formula	space group	case	theory	remark	result
PbCd2S3	Imm2	+1.5% uniaxial strain along [001]	MACE-MPA-0 (machine-learned potential)	-	volume 29.3 Å³ per atom
hexagonal YCo3B2	P6/mmm, hexagonal	-	GGA-PBEsol	-	resistivity from phonons at 300 K (in the basal plane) 52.44 μΩ cm; resistivity from phonons at 300 K (along c) 5.829 μΩ cm; electron-phonon coupling constant λ 0.292; electrons' mean free path at 300 K 8.059 nm
orthorhombic LaAuInGa2	Imm2, orthorhombic	-	PBEsol+D3	-	density of states within about 0.2 eV of the Fermi level 0.269 states/eV per atom
tetragonal In2AlGaSe4	I-42m, tetragonal	-	HISS	-	calculated band gap 0.00 eV
chalcopyrite zinc tin diarsenide	-	+0.5% (001) biaxial strain	optPBE-vdW	-	energy relative to the unstrained cell 0.259 meV/atom; mean in-plane stress, positive in tension 0.363 GPa
trigonal SnPbSi	P3m1, trigonal	in the SnGeSi lattice	HSE06 hybrid DFT	-	density of states within about 0.2 eV of the Fermi level 0.114 states/eV per atom
rhombohedral LiBiS2	R-3m, rhombohedral	-1.5% (0001) biaxial strain	GGA-PBEsol	-	lowest optical phonon at the zone centre (negative if imaginary) 105.4 cm⁻¹; mean electronic relative permittivity 10.10; long-wavelength refractive index (mean over directions) 3.177
tetragonal gallium orthoniobate (GaNbO4)	I-4, tetragonal	+2% [110] uniaxial strain	GGA-PBEsol	-	lowest optical phonon at the zone centre (negative if imaginary) 29.99 cm⁻¹; mean electronic relative permittivity 2.462; long-wavelength refractive index (mean over directions) 1.569
cubic BaSrMgWO6	F-43m, cubic	at 2.5 GPa	HSE06 hybrid DFT	-	calculated smallest direct gap 4.450 eV
tetragonal ordered Cs0.5Rb0.5I	P4/mmm, tetragonal	-	SCAN+rVV10	-	calculated band gap 4.33 eV
AgCuZnSiS4	I-4	-	GGA-PBEsol	-	electron effective mass 0.19 electron masses
monoclinic RbAgO2	C2/c, monoclinic	-	r2SCANh	-	calculated band gap 2.46 eV
tetragonal MgRuNi2C	P4/mmm, tetragonal	-	AM05	-	density of states within about 0.2 eV of the Fermi level 0.291 states/eV per atom
tetragonal Ta4Mo	I4/m, tetragonal	-	GGA-PBEsol	-	volume 17.1 Å³ per atom
rhombohedral Na2Li2SrP2	R-3m, rhombohedral	-	DD-RSH-CAM+SOC	-	calculated smallest direct gap 2.098 eV
Y2Co2RhSn	C2/m	-	r2SCAN meta-GGA	doubtful: it relaxed to a cell whose proportions differ from the given one's by over 8%	longitudinal speed of sound in a polycrystal 4.603 km/s; transverse speed of sound in a polycrystal 2.398 km/s; elastic Debye temperature 302.4 K